First-principles data

We ran SevenNet-l3i5 (machine-learned potential) on orthorhombic BiCuBr4 (space group Cmmm, #65) (remark: doubtful: it relaxed to a cell whose proportions differ from the given one's by over 8%) and found that its formation enthalpy is -0.63 eV per atom.
When tetragonal Cu2Ca3O4Cl2 (space group I4/mmm, #139) (+2.4% uniaxial strain along [001]) is calculated with PET-OMat-S (machine-learned potential), the volume per atom is 15.2 Å3/atom.
When ZrSi3O8 (space group Cmmm) (on the lattice of GeSi3O8) is calculated with B3LYP, the calculated smallest valence-to-conduction band gap at the same k-point is 5.387 eV.
When orthorhombic Li2SbNbO6 (space group Amm2, #38) is calculated with AM05 (remark: doubtful), the electron band mass is 0.81 m₀.